Computed values

Q: What does GGA-PBE give for Be3La2As2P2 [Amm2]?
A: The heat of formation is -0.63 eV atom⁻¹.

Q: What does GGA-PBE give for Li2TaNbO6 [R-3]?
A: The heat of formation is -2.63 eV atom⁻¹.

Task: estimate the r²SCAN result for Ti2CN [P4/mmm].
Answer: heat of formation -1.54 eV atom⁻¹

Q: What does GGA-PBEsol give for TaCo2Cu [P3m1]?
A: The heat of formation is 0.26 eV atom⁻¹.